Relaxed structures from a DFT study of the reaction Ir(Me-amd)(CO)2* → Ir(Me-amd)(CO)* + CO* on Ir(111) precovered with 11.2 Al per nm²

They can include metastable forms and reference structures, such as a clean host or a free molecule. Learned potentials proposed many of the starting structures, and made any amorphous part.

A slab (Al18Ir150), relaxed in rev-vdW-DF2 with the first 100 atoms held:
168
Lattice="13.643 0 0 -6.8215 11.8152 0 0 0 32.5" pbc="T T F"
Ir 1.364 0.788 6
Ir 4.093 0.788 6
Ir 6.821 0.788 6
Ir 9.55 0.788 6
Ir 12.279 0.788 6
Ir 0 3.151 6
Ir 2.729 3.151 6
Ir 5.457 3.151 6
Ir 8.186 3.151 6
Ir 10.914 3.151 6
Ir -1.364 5.514 6
Ir 1.364 5.514 6
Ir 4.093 5.514 6
Ir 6.822 5.514 6
Ir 9.55 5.514 6
Ir -2.729 7.877 6
Ir 0 7.877 6
Ir 2.729 7.877 6
Ir 5.457 7.877 6
Ir 8.186 7.877 6
Ir -4.093 10.24 6
Ir -1.364 10.24 6
Ir 1.364 10.24 6
Ir 4.093 10.24 6
Ir 6.822 10.24 6
Ir 0 0 8.228
Ir 2.729 0 8.228
Ir 5.457 0 8.228
Ir 8.186 0 8.228
Ir 10.914 0 8.228
Ir -1.364 2.363 8.228
Ir 1.364 2.363 8.228
Ir 4.093 2.363 8.228
Ir 6.822 2.363 8.228
Ir 9.55 2.363 8.228
Ir -2.729 4.726 8.228
Ir 0 4.726 8.228
Ir 2.729 4.726 8.228
Ir 5.457 4.726 8.228
Ir 8.186 4.726 8.228
Ir -4.093 7.089 8.228
Ir -1.364 7.089 8.228
Ir 1.364 7.089 8.228
Ir 4.093 7.089 8.228
Ir 6.821 7.089 8.228
Ir -5.457 9.452 8.228
Ir -2.729 9.452 8.228
Ir 0 9.452 8.228
Ir 2.729 9.452 8.228
Ir 5.457 9.452 8.228
Ir 0 1.575 10.456
Ir 2.729 1.575 10.456
Ir 5.457 1.575 10.456
Ir 8.186 1.575 10.456
Ir 10.914 1.575 10.456
Ir -1.364 3.938 10.456
Ir 1.364 3.938 10.456
Ir 4.093 3.938 10.456
Ir 6.822 3.938 10.456
Ir 9.55 3.938 10.456
Ir -2.729 6.301 10.456
Ir 0 6.301 10.456
Ir 2.729 6.301 10.456
Ir 5.457 6.301 10.456
Ir 8.186 6.301 10.456
Ir -4.093 8.665 10.456
Ir -1.364 8.665 10.456
Ir 1.364 8.665 10.456
Ir 4.093 8.665 10.456
Ir 6.821 8.665 10.456
Ir -5.457 11.027 10.456
Ir -2.729 11.027 10.456
Ir 0 11.027 10.456
Ir 2.729 11.027 10.456
Ir 5.457 11.027 10.456
Ir 1.364 0.788 12.684
Ir 4.093 0.788 12.684
Ir 6.821 0.788 12.684
Ir 9.55 0.788 12.684
Ir 12.279 0.788 12.684
Ir 0 3.151 12.684
Ir 2.729 3.151 12.684
Ir 5.457 3.151 12.684
Ir 8.186 3.151 12.684
Ir 10.914 3.151 12.684
Ir -1.364 5.514 12.684
Ir 1.364 5.514 12.684
Ir 4.093 5.514 12.684
Ir 6.822 5.514 12.684
Ir 9.55 5.514 12.684
Ir -2.729 7.877 12.684
Ir 0 7.877 12.684
Ir 2.729 7.877 12.684
Ir 5.457 7.877 12.684
Ir 8.186 7.877 12.684
Ir -4.093 10.24 12.684
Ir -1.364 10.24 12.684
Ir 1.364 10.24 12.684
Ir 4.093 10.24 12.684
Ir 6.822 10.24 12.684
Ir 0.013 0.005 14.891
Ir 2.728 0.001 14.901
Ir 5.459 -0.001 14.909
Ir 1.367 2.359 14.899
Ir 4.097 2.364 14.915
Ir 6.815 2.366 14.888
Ir 9.555 2.353 14.902
Ir 12.28 2.355 14.882
Ir -2.725 4.718 14.912
Ir 0.001 4.735 14.884
Ir 2.732 4.714 14.888
Ir 5.46 4.715 14.888
Ir 8.19 4.728 14.877
Ir -4.095 7.094 14.912
Ir -1.352 7.085 14.897
Ir 1.373 7.094 14.887
Ir 4.095 7.09 14.9
Ir 6.818 7.097 14.899
Ir 5.454 9.449 14.912
Ir -5.458 9.451 14.889
Ir -2.724 9.45 14.88
Ir 0.002 9.46 14.883
Ir 2.735 9.45 14.909
Ir 1.359 11.812 14.895
Ir 4.091 11.806 14.911
Ir -0.031 1.583 17.145
Ir 8.19 1.567 17.113
Ir -1.361 3.932 17.141
Ir 9.541 3.946 17.134
Ir 1.337 3.955 17.125
Ir 6.845 3.956 17.131
Ir 0.002 6.297 17.121
Ir 2.714 6.312 17.106
Ir 5.462 6.308 17.102
Ir 8.186 6.295 17.14
Ir -1.372 8.66 17.109
Ir 1.362 8.662 17.127
Ir -5.469 11.002 17.148
Ir -2.738 11.005 17.122
Ir 5.457 11.024 17.124
Ir 2.72 1.577 17.169
Ir 5.473 1.572 17.193
Ir 10.907 1.588 17.16
Ir 4.089 3.964 17.203
Ir -2.718 6.306 17.184
Ir -4.09 8.679 17.155
Ir 6.826 8.655 17.156
Ir 0.013 11.009 17.166
Ir 2.729 11.037 17.163
Ir 4.081 8.66 17.309
Al 6.734 11.773 19.149
Al 9.411 0.82 19.198
Al 1.216 2.439 19.16
Al 4.094 2.385 19.208
Al 7.031 2.442 19.166
Al 10.952 3.136 19.176
Al 2.535 4.878 19.172
Al 5.613 4.863 19.163
Al -1.174 5.489 19.166
Al 9.457 5.458 19.174
Al 2.433 7.721 19.203
Al 5.506 7.718 19.22
Al 8.224 7.931 19.19
Al -2.628 8.011 19.183
Al 0.014 9.278 19.162
Al 4.178 10.391 19.21
Al -4.112 11.662 19.161
Al -1.361 11.683 19.183
